Computed values

Q: What does r2SCAN give for neutral V_{Hg} in ZnHgSTe [P3m1] (36-atom cell, from the pure elements) (remark: doubtful)?
A: The formation energy E_f is 2.04 eV.

Task: estimate the PBEsol result for neutral V_{Cd} (site 2 of 3) in Cd3HgS4 [P3m1] (32-atom cell, from the pure elements).
Answer: formation energy E_f 3.89 eV

Task: estimate the BLYP result for neutral Sn_{Si} (site 9 of 9) in SnSi9 [Cm] (30-atom cell, Si-rich) (remark: doubtful: it includes the strain energy of another functional's geometry).
Answer: formation energy E_f -0.08 eV

Q: What does LDA give for a neutral Mo vacancy in C15 ZrMo2 [Fd-3m] (24-atom cell, Mo-rich) (remark: doubtful: it includes the strain energy of another functional's geometry)?
A: The formation energy E_f is 3.90 eV.